First-principles data

Q: What does rev-vdW-DF2 give for extra H atom on CoSi(100) (Co/Si termination) at a pre-existing H coverage of 17.9 nm⁻² (1.17 nm² cell) (remark: this method missed its lab check on clean surfaces)?
A: The formation energy (against H2(g)) is -0.02 eV and the change in adsorption energy from the clean surface (positive if weaker) is 0.20 eV.

Q: What does r2SCAN on HSE06 geometries give for La on Hf's site next to a vacancy of O in HfO2 [Pca21] (charge 0, spin 1/2, on the O site with 3 Hf at a mean 2.10 Å, about C1 symmetry, nucleus: O with 4 Hf at 2.04 to 2.25 Å, 5.47 Å from the atom with the most spin) (remark: the electron may be partly the host's own)?
A: The quadrupole coupling eQVzz/h of ¹⁷O is -1.06 MHz and the net spin on the atom (in its Voronoi cell) is 0.010 electrons.

Task: estimate the DFT (r2SCAN) result for the 42 In atoms in amorphous oxide with a metal composition of In:Ga:Zn = 3:1:1 (defect-free, quenched sample 5) (remark: such values missed their lab check, which had only other elements; a learned potential made the glass).
Answer: mean size of the quadrupole coupling C_Q of ¹¹⁵In (over all) 205 MHz, mean size of the quadrupole coupling C_Q of ¹¹⁵In (over the 19 bonded to 5 O) 211 MHz and mean size of the quadrupole coupling C_Q of ¹¹⁵In (over the 21 bonded to 6 O) 196 MHz

Q: What does harmonic transition-state theory on r2SCAN+rVV10//rev-vdW-DF2 give for the reaction Si3H8* → SiH3SiH2SiH2* + H* on Si-terminated C54-TiSi2(111) precovered with 8.8 Br per nm² (1.36 nm² cell) (remark: the same calculation in rev-vdW-DF2 missed its lab check on clean surfaces' barriers; the surface itself rearranges; the layer rearranges into a lower form than its reference; it may split as it lands; the layer has a lower arrangement that the search missed; counts from the reactant's rearranged layer; the top may be too high, as its layer is in a higher form than the reactant's; the search may have missed a lower arrangement of the layer; may include a further rebuilding of the surface; the layer is metastable)?
A: The log10 of the forward rate constant in s⁻¹ (200 °C) is -12.8, the log10 of the forward rate constant in s⁻¹ (300 °C) is -8.5 and the log10 of the forward rate constant in s⁻¹ (400 °C) is -5.5.

Task: estimate the r2SCAN with half a core hole result for an O atom (neighbours Ga at 1.98 Å (which has 4 O), Zn at 2.11 Å (4 O), In at 2.12 Å (5 O), Ga at 2.22 Å (5 O); 2.39 Å from the defect) at an O vacancy (charge 0; the missing O was bonded to 3 In and 1 Ga; nearest metals In at 1.5 Å, Ga at 1.8 Å, In at 2.3 Å, In at 2.4 Å and Zn at 3.0 Å) in amorphous oxide with a metal composition of In:Ga:Zn = 3:1:2 (1 eV broadening, energy scale calibrated to ZnO's measured peak) (remark: not checked against measurements; a learned potential made the glass; it may ionize in a larger cell).
Answer: peak cross-section of the O K-edge absorption (1st of 3 peaks) 0.95 Mb, peak cross-section of the O K-edge absorption (2nd of 3 peaks) 0.93 Mb and peak cross-section of the O K-edge absorption (3rd of 3 peaks) 0.57 Mb

Q: What does rev-vdW-DF2 give for IrH(CO)4 adsorbed on Ir(111) precovered with 7.4 O per nm² (1.61 nm² cell) (remark: an adsorbed state may be short-lived)?
A: The net Bader charge on the adsorbate is -0.04 e, the work function change on adsorption is -0.30 eV and the highest harmonic wavenumber of the adsorbate is 2083 cm-1.

Q: What does PBEsol on r2SCAN geometries give for substitutional magnesium on an tantalum site in a-Ta75Si25 (mean over sites) (remark: not checked against measurements; a learned potential made the glass; sites were chosen for an easy hop of the host's atom)?
A: The binding energy to a neighbouring Ta vacancy (positive if they attract) is 0.37 eV.

Task: estimate the PBEsol on rescaled r2SCAN geometries result for iodine trapped by the iridium vacancy in tetragonal IrO2 (iridium oxide) [P42/mnm, no. 136] (I next to 6 O, including the vacancy's formation, I taken from I2 gas, removed Ir referred to the pure element) (remark: not checked against measurements).
Answer: solution energy (without zero-point energy) 3.23 eV and solution energy (with zero-point energy from r2SCAN) 3.26 eV

Q: What does binary-encounter-Bethe (BEB) theory on G0W0 levels//ωB97X-D3(BJ) give for gaseous ZrCl3(dmae) (name: trichloro(2-dimethylaminoethoxo)zirconium) (remark: not checked against measurements)?
A: The electron-impact ionization rate coefficient (Maxwellian electrons, kT = 2 eV) is 5.5e-16 m³/s, the electron-impact ionization rate coefficient (Maxwellian electrons, kT = 3 eV) is 5.2e-15 m³/s, the electron-impact ionization rate coefficient (Maxwellian electrons, kT = 5 eV) is 3.7e-14 m³/s and the electron-impact ionization rate coefficient (Maxwellian electrons, kT = 10 eV) is 2e-13 m³/s.

Q: What does r2SCAN+rVV10 give for the band of the Rh-Si stretch of Si bonded to three C and Rh (mixed with the skeletal bend at Si bonded to three C and Rh; one mode per cell) at the reacting site after the step SiMe3(NMe2) → SiMe3* + NMe2* on adsorbate-free Rh(111) (1.0 nm² cell) (remark: not checked against measurements; the product may have lower forms)?
A: The infrared intensity (per cell, field normal to the surface) is 3.9 km/mol.

Task: estimate the PBEsol on r2SCAN geometries result for lithium diffusion by exchange with a vacancy in orthorhombic TiSi (titanium monosilicide) [Pnma, no. 62] (on Si's site, paired with a vacancy of Si, axes b < c < a) (remark: the same calculation in r2SCAN missed its lab check).
Answer: activation energy of diffusion at a fixed vacancy concentration 2.42 eV

Task: estimate the DFT (r2SCAN) result for an interstitial boron atom in cubic Zn4SeS3 [P-43m, no. 215] (an ordered alloy).
Answer: distance from the B atom to its nearest neighbour, S (charge +3) 1.84 Å, distance from the B atom to its nearest neighbour, S (charge +1) 1.66 Å, distance from the B atom to its nearest neighbour, S (charge 0) 1.73 Å and distance from the B atom to its nearest neighbour, S (charge -1) 1.80 Å

Q: What does rev-vdW-DF2//r2SCAN+rVV10 give for the reaction BH2* → BH* + H* (decomposition of an adsorbed fragment; the group's H moves to a surface Si atom that is three or more bonds from its site, and its B atom bonds to a surface Si atom that is two bonds from its site) at two neighbouring rebonded atoms at a step's foot (Si-BH2 and Si-H) on otherwise clean silicon (001) surface with (2×1) terraces separated by rebonded SB steps (4.73 nm² cell) (remark: not checked against measurements; a bare dimer is flat rather than buckled in some state; its electronic state is in doubt; the steps were kept buckled, though a level form with spins is lower in some methods; the surface rearranged as it relaxed)?
A: The reaction energy is -0.23 eV.

Task: estimate the HSE06-D3(BJ)//r2SCAN+rVV10 result for the ligand transfer F* + HfCl4 → Cl* + HfFCl3, which hands Cl to a top Zn atom (originally bonded to 4 F and 1 O) on fluorine-passivated wurtzite ZnO(10-10) with 11.9 fluorine atoms per nm² (1.34 nm² cell) (remark: r2SCAN+rVV10 missed its lab check on barriers; a higher saddle may lie on the way; the saddle may be that of another motion; the surface is metastable, as it has a lower form).
Answer: activation barrier (from the adsorbed state) 0.45 eV, transition-state energy (relative to the separated reactants) -1.59 eV and reverse barrier (from the adsorbed products) 0.54 eV

Task: estimate the PBEsol ΔSCF on r2SCAN geometries result for a pair made of a fluorine atom occupying a carbon lattice site and a titanium atom occupying a silicon lattice site in 4H-silicon carbide (4H polytype, charge +3, on the C site with 4 Si at 1.88 to 1.90 Å and the Si site with 4 C at 1.88 to 1.89 Å, atom: F with 3 Si at 1.92 to 2.36 Å and 1 Ti at 2.02 Å, part of the defect) (remark: such values missed their lab check, which had only other elements).
Answer: core-level F 1s binding-energy shift (relative to F on C's site at charge +1) 1.29 eV

Task: estimate the DD-RSH-CAM result for a rhenium atom occupying a dysprosium lattice site in cubic dysprosium oxide (on the 8a site with 6 O neighbours at a mean 2.28 Å).
Answer: distance from the Re atom to its nearest neighbour, O (charge +1) 2.06 Å, displacement of the Re atom from the lattice site (charge +1) 0.00 Å, distance from the Re atom to its nearest neighbour, O (charge 0) 2.14 Å, displacement of the Re atom from the lattice site (charge 0) 0.00 Å, distance from the Re atom to its nearest neighbour, O (charge -1) 2.21 Å and displacement of the Re atom from the lattice site (charge -1) 0.08 Å